First-principles data

Al1 O6 Ti1 V1 in P42nm by r²SCAN shifted to the HSE06 gap → refractive index at long wavelengths 2.56, electronic permittivity 6.56, refractive index at 589 nm 2.80, birefringence at long wavelengths 0.158, birefringence at 589 nm 0.173, onset of direct absorption at 1 per μm 2.76 eV
F5 Ni3 O1 in P2/m by r²SCAN+U shifted to the HSE06 gap → refractive index at long wavelengths 1.69, electronic permittivity 2.87, refractive index at 589 nm 1.76, birefringence at long wavelengths 0.187, birefringence at 589 nm 0.269, onset of direct absorption at 1 per μm 2.93 eV
Bi1 Nb1 O6 Sr1 in P-31c by DFT-r2SCAN → mean Bader basin volume (Sr) 18.2 Å³, mean Bader basin volume (Bi) 12.8 Å³, mean Bader basin volume (Nb) 9.1 Å³, mean Bader basin volume (O) 16.3 Å³
AgBi2Se3Cl in P21/m by r²SCAN+rVV10 → elastic constant (C11) 63.4 GPa, elastic constant (C12) 36.9 GPa, elastic constant (C13) 43.3 GPa, elastic constant (C22) 81.2 GPa, elastic constant (C23) 40.1 GPa, elastic constant (C33) 73.6 GPa
SrCa2SnS4 in P2/m by r²SCAN+rVV10 → mean electron mass 0.48 electron masses
Sr3Mg2Ag7 in R-3m by DFT-r2SCAN → states at the Fermi level 0.50 per eV per atom
CuInS2 in P3m1 by DFT-r2SCAN → plasma frequency 0.69 eV, rms Fermi velocity 1.85 ×10⁵ m/s, resistivity times mean free path 222 ×10⁻¹⁶ Ω m², lowest plasma frequency 0.62 eV, highest plasma frequency 0.73 eV, resistivity times mean free path along best axis 190 ×10⁻¹⁶ Ω m²
Ba1 Cu1 Si3 Sr1 in Fmmm by DFT-r2SCAN → bulk modulus 63 GPa